Q: What does r2SCAN give for wurtzite indium monoarsenide?
A: The G_Hill is 28.02 GPa, the VRH-averaged elastic modulus E is 72.17 GPa, the elastic constant C11 is 97.73 GPa, the elastic constant C12 is 42.07 GPa, the elastic constant C13 is 29.37 GPa and the elastic constant C33 is 112.9 GPa.
Measurements on InAs (F-43m) find a shear modulus of 28 GPa and a Young's modulus of 76 GPa (polycrystal).

Q: What does MACE-MPA-0 (machine-learned potential) give for AuCoSn₂ (space group P3̄m1)?
A: The G_Hill is 39.01 GPa, the VRH-averaged elastic modulus E is 103.3 GPa, the elastic constant C11 is 144.9 GPa, the elastic constant C12 is 75.09 GPa, the elastic constant C13 is 63.76 GPa and the elastic constant C33 is 189.8 GPa.